Calculated properties

| Crystal | Space group | System | Method | Remark | Result |
|---|---|---|---|---|---|
| Sn3Mg4 | Immm, #71 | (110) face, film thickness 7.9 Å | DFT (LDA) | - | workfunction 4.03 eV |
| GdCrO4 | I41/amd | (110) surface, 10.1 Å film | DFT-r2SCAN | - | calculated band-gap energy 0.00 eV |
| InPd2Gd | Fm-3m, #225 | (110) face, film thickness 4.8 Å | PBEsol+SOC | - | maximum atom-resolved spin moment 6.698 μ_B; largest single-atom μ_orb (magnitude) 0.192 μ_B |
| H2VSeO5 | P-1, #2 | - | DD-PBE0 | - | calculated HOMO-LUMO gap 3.720 eV; maximum atom-resolved spin moment 0.808 μ_B |
| RuMn5Nb6 | Immm, #71 | (001) face, film thickness 19.4 Å | DFT-HSE06 | - | calculated band-gap energy 0.00 eV |
| W4B3 | C2/m, #12 | (010) face, film thickness 7.7 Å | DFT-HSE06 | - | DOS within ~0.2 eV of EF 0.416 states/eV per atom |
| Hg3Zn5S4Te4 | Pm | neutral Hg interstitial, 32-atom cell, from the pure elements | MS-PBEl | doubtful: it includes the strain energy of another functional's geometry | defect formation energy 2.13 eV |
| Al2Ir6B | - | (111)-cut slab, roughly 9 angstroms thick, using the ordered phase's crystallographic axes | DFT-PBEsol | - | workfunction 5.48 eV |